DFT results

RuCo2Ni (space group P3m1) / DFT-PBEsol / near-Fermi-level density of states (DOS, window half-width ≈ 0.4 eV): 1.217 states/eV per atom / near-EF spin polarization: -20.97 % / maximum site-projected spin moment: 1.694 Bohr magnetons
SrCa3Al4O10 (space group P1) / N12 (remark: doubtful: it includes the strain energy of another functional's geometry) / mixing enthalpy with respect to Ima2 Ca₂Al₂O₅ and Ima2 Sr₂Al₂O₅: 3.780 meV atom⁻¹
MnFeSi (space group P3m1), neutral missing Fe atom (VFe) (next to 2 Mn and 6 Si), 36-atom cell, chemical potentials of the pure elements / r²SCAN+rVV10 (remark: not the ground state; doubtful) / formation energy: 1.94 eV
TaFe₄Cd (space group F4̄3m) / DFT-PBEsol / calculated electronic band gap: 0.00 eV